Computed values

Q: What does DFT (r2SCAN) give for H diffusion along the coincidence interface of Rh(111) with bcc Ta(110) (6:5 lattice match, 19.5° rotation, strains of -0.4% and -2.4% in Ta) (remark: this method missed its lab check; an idealized interface; the defect probably lies lower away from the interface)?
A: The energy of the interstitial H above the most stable state of H there is 0.00 eV.